Computed values

Sc₅NbZn₄ (space group P4/mmm, #123) was studied in r2SCAN, where its bare conduction-electron plasma energy Ep equals 3.87 eV, its minimum unscreened plasma energy over polarizations equals 3.01 eV, its lowest plasmon energy ħω_pl equals 14.08 eV, its solar-weighted absorptance of an optically thick sample equals 46 %, its visible light transmittance of a 10 nm film equals 28 % and its energy width ΔE of the hyperbolic window equals 0.00 eV. Li₂MgVO₄ (space group P2/m, #10) was studied in r²SCAN+U shifted to the HSE06 gap, where its refractive index at 589 nm at 47° to the c axis equals 1.90, its refractive index n along [010] at λ = 589 nm equals 2.02 and its real part of the refractive index at 589 nm with the electric field 29° off the a axis equals 2.20. Within r²SCAN+rVV10, AuSb₅ (space group C2/m, #12) is found to have a N(EF) with SOC of 0.44 per eV per atom. Ba₂Co(SeO₃)₂Cl₂ (space group Pnnm, #58) was studied in HSE06, where its maximum absolute local magnetic moment on Co (atomic-sphere integration) equals 2.63 μ_B. Within r2SCAN, CaYPdAg (space group F4̄3m, #216) is found to have a bare conduction-electron plasma energy Ep of 5.85 eV, a lowest plasmon energy ħω_pl of 9.98 eV, a −Re(ε)/Im(ε) at a wavelength of 633 nm of 0.83, a solar-weighted absorptance of an optically thick sample of 37 %, a visible light transmittance of a 10 nm film of 51 % and a ⟨ε2^inter⟩ (800–2500 nm) of 8.1. Ru₆ZnSi₅ (space group Immm, #71) was studied in r2SCAN, where its shear elastic modulus equals 117 GPa, its Young's modulus equals 307 GPa, its Poisson's ratio equals 0.31, its density equals 9.04 g/cm^3, its bulk modulus (K) equals 270 GPa and its universal anisotropic index equals 0.44. CuNi₄S₈ (space group F4̄3m, #216) was studied in r2SCAN, where its magnetization M equals 0.0 Bohr magnetons per atom. Within r2SCAN, FeRh₂Ir₈ (space group C2/m, #12) is found to have a N(EF) with SOC of 0.93 per eV per atom and a cohesion energy calculated with SO coupling of 6.07 eV per atom. Within r²SCAN+U+rVV10, CsPbVBr₆ (space group C2, #5) is found to have an abs(m_spin) on V (SOC) of 1.86 μ_B and a net μ_spin (SOC) of 2.00 μB per formula unit. Within r2SCAN, Fr(NH3)NH2 (space group Pnma) is found to have an electron effective mass me* along the b direction of 0.35 m_e, an a-axis electron effective mass of 0.37 m_e and an electron effective mass along c of 0.40 m_e. Within r²SCAN+rVV10 shifted to the HSE06 gap, LiTcO₂F₄ (space group P4̄2₁m, #113) is found to have a lowest photon energy with direct absorption coefficient α_dir ≥ 1 μm⁻¹ of 4.23 eV, a theoretical optical absorption onset relative to Eg of 0.05 eV, a lowest photon energy with direct absorption coefficient α_dir ≥ 10 μm⁻¹ of 4.25 eV, a linear absorption coefficient (direct transitions, 589 nm) of 0.00 per μm and a photovoltaic efficiency limit of a 0.5 μm film from direct optical transitions of 0.0 %. GeSi₂As₄ (space group I4̄2m, #121) was studied in r2SCAN, where its shear elastic modulus equals 39.1 GPa, its Young's modulus equals 95.8 GPa, its Poisson's ratio equals 0.22, its density equals 4.55 g/cm^3, its bulk modulus (K) equals 57.8 GPa and its universal anisotropic index equals 0.41.